{"formula": "Al(CH₃)₂* + Ti(CH₃)Cl₃* -> Al(CH₃)₂Cl* + Ti(CH₃)Cl₂* on Al-terminated Al₃Ti (110)", "xc": "harmonic transition-state theory on r²SCAN+rVV10//rev-vdW-DF2", "remark": "the same calculation in rev-vdW-DF2 missed its lab check on barriers; an adsorbate has partly split; may include the slab's own magnetism; further bonds break past the saddle", "base-10 logarithm of the per-site reverse rate constant in s⁻¹ at 300 °C and unit coverages": 11.9}